Computed values

Calculations on cubic VGa12 in Im-3 with LDA yield a net spin moment of 0.02 Bohr magnetons per atom. Calculations on PdF2-type NiF2 in Pa-3 (spins tetrahedral) with WC yield a net spin moment of 0.00 Bohr magnetons per atom. Calculations on orthorhombic MnB4 in Pnnm with r2SCAN yield a net spin moment of 0.14 Bohr magnetons per atom. With MS0, we obtain for CoAu7Si2 in I4/mmm (on the lattice of CoPt7Si2) a net spin moment of 0.23 Bohr magnetons per atom. With HSE06, we obtain for tetragonal AmOCl in P4/nmm (+2.25% uniaxial strain parallel to [110]) a net spin moment of 2.00 Bohr magnetons per atom. Calculations on tetragonal MnFe4Co2Pt in I4/mmm (with the lattice vectors of MnFe4Co2Ni) with HSE06 yield a net spin moment of 2.46 Bohr magnetons per atom. Calculations on orthorhombic NiFeSb2O8 in Cmmm with HSE06 yield a net spin moment of 0.33 Bohr magnetons per atom. Calculations on tetragonal Rh6CuNiAl4 in I4/mmm ((001) in-plane biaxial strain of +2.4%) with r2SCAN yield a net spin moment of 0.15 Bohr magnetons per atom. With MVS, we obtain for L12 TiCo3 in Pm-3m (remark: doubtful) a net spin moment of 0.70 Bohr magnetons per atom. Calculations on cubic TiFe4Ir in F-43m (↑↑↓↓) with TM yield a net spin moment of 0.00 Bohr magnetons per atom. Calculations on tetragonal TiMnCo4Pb2 in P4/nmm (with the lattice vectors of TiMnCo4Sn2) with PBEsol yield a net spin moment of 0.88 Bohr magnetons per atom. With PBEsol, we obtain for double perovskite Sr2CrNbO6 (AFM, alternating (111) planes) a net spin moment of 0.00 Bohr magnetons per atom.